Task: estimate the PBE0-D3(BJ)/SMD//B3LYP-D4 result for the aqueous cleavage of the Ga-As bond of Ga(OH)2(H2O)-AsH2 (a cluster model of GaAs) by HF (3 further explicit waters, etchant at 1 mol/L, a path on which the metal first binds the new group) (remark: this method missed its lab check; includes the metal's uptake of water; the metal may hold too few waters).
Answer: Gibbs energy of the second intermediate relative to the separated reactants (with the bond whole and a new group other than water on the metal, 25 °C) 2.4 kJ/mol